First-principles data

RPBE//rev-vdW-DF2 predicts that NH2 adsorbate on Ru(10-15) predosed with 0.6 p-cymene per square nanometre (1.69 nm² cell, cymene: p-cymene) (remark: the same calculation in rev-vdW-DF2 missed its lab check on clean surfaces; the search may have missed a lower arrangement of the layer; the clean surface's cell may differ in width) has an adsorption energy difference from the bare surface (positive if weaker) of 0.11 eV.